Within LDA, a sheet of IrNiSe4 (space group C2/m) (1 layer) is found to have a density of states within about 0.2 eV of the Fermi energy of 0.596 states/eV per atom.

A (10-10) film of La3RuIn (about 13 Å thick (on the ordered crystal's own axes), with Y for the outermost La) was studied in BLYP, where its density of states within about 0.2 eV of the Fermi energy equals 0.854 states/eV per atom.

Within PBEsol, Co4PdNi (space group P3m1) is found to have a density of states within about 0.2 eV of the Fermi energy of 0.873 states/eV per atom, a spin polarization ratio near the Fermi energy of -61.26 %, a shear modulus (VRH average) of 101.4 GPa, a polycrystalline Young's modulus (Hill) of 265.3 GPa, a C11 of 387.9 GPa and a C12 of 175.5 GPa.

Within PBEsol, the (110) ordered PdIn₀.₅Al₀.₅ surface (space group P4/mmm) (17.3 Å film) is found to have a density of states within about 0.2 eV of the Fermi energy of 0.342 states/eV per atom.

Within AM05, ordered Mg₀.₅Zn₀.₅Sc (space group P4mm) is found to have a density of states within about 0.2 eV of the Fermi energy of 1.094 states/eV per atom and an average vF of 2.839 10⁵ m/s.

Within HSE06, the (11-20) ordered Sr₀.₂₅Ca₀.₇₅Cu surface (space group P3m1) (6.2 Å film) (remark: doubtful) is found to have a density of states within about 0.2 eV of the Fermi energy of 0.547 states/eV per atom.

A (11-20) film of Au₄BaLa (about 7 Å thick (on the ordered crystal's own axes), with Ag for the outermost Au) was studied in r2SCAN (remark: doubtful), where its density of states within about 0.2 eV of the Fermi energy equals 0.557 states/eV per atom.

Within r2SCAN, In₂LaPd (space group Cmcm) is found to have a density of states within about 0.2 eV of the Fermi energy of 0.691 states/eV per atom.

The (11-20) surface of TaNiSi (space group R-3m) (7.7 Å film) was studied in r2SCAN, where its density of states within about 0.2 eV of the Fermi energy equals 0.718 states/eV per atom.

Within HSE06, the (110) CoCu₂Ni₃ surface (space group P4mm) (3.5 Å film) is found to have a density of states within about 0.2 eV of the Fermi energy of 0.218 states/eV per atom.

the (110) Cu₂HfIn surface (space group Fm-3m) (4.5 Å film) was studied in WC, where its density of states within about 0.2 eV of the Fermi energy equals 0.689 states/eV per atom.

the (100) In₄SbTe₃ surface (space group I4/mmm) (9.2 Å film) was studied in PBEsol (remark: doubtful), where its density of states within about 0.2 eV of the Fermi energy equals 0.393 states/eV per atom.